Calculated properties

Crystal & Symmetry & Method & Remark & Result \\
\hline
Ca$_{6}$AlP$_{5}$ & P6$_{3}$/mcm & DFT (r2SCAN) & - & V/N 27.4 Å^3/atom \\
CuGeO$_{3}$ (copper germanate) & R$\bar{3}$ & r2SCAN+U & - & modulus of rigidity (G) 25 GPa; tensile modulus 69 GPa \\
Fe$_{2}$CoAu & P4/nmm & DFT (r2SCAN) & the magnetic order is undecided & magnetic moment 1.95 μB per atom \\
Ga(OH)$_{2}$F & P$\bar{1}$ & vdW-DF3-opt2 & - & enthalpy of formation -1.72 eV per atom \\
Cd$_{31}$CmSbTe$_{23}$S$_{8}$ & Cm & r2SCAN+rVV10 & the magnetic order is undecided & maximum local moment m$_{max}$ 6.70 μ_B; net magnetization 0.04 T; min(E$_{non}$-FM) − E$_{FM}$ 0.0 meV per magnetic atom \\
TcSn$_{15}$Ge$_{32}$Si$_{16}$ & P$\bar{4}$ & DFT (r2SCAN) & - & modulus of rigidity (G) 47 GPa; tensile modulus 114 GPa \\
SrGeF$_{6}$ (strontium hexafluorogermanate) & R$\bar{3}$ & DFT (r2SCAN) & - & V/N 12.3 Å^3/atom \\
CuIn$_{11}$W$_{12}$O$_{48}$ & Cm & r2SCAN+U & - & enthalpy of formation -2.04 eV per atom \\
Ca2ZrO4 & Pbam & DFT (r2SCAN) & - & mass density 4.22 g/cm3; decomposition energy (negative if stable) -7 meV per atom; energy of cohesion 6.53 eV per atom \\
Ta36InSi17C18 & R3m & DFT (r2SCAN) & - & V/N 13.8 Å^3/atom \\
V$_{3}$(PO$_{4}$)$_{2}$ (vanadium(II) phosphate) & R$\bar{3}$m & r2SCAN+U & - & magnetic moment 0.00 μB per atom \\
FePd2Au2 & I4/mmm & DFT (r2SCAN) & - & V/N 15.6 Å^3/atom \\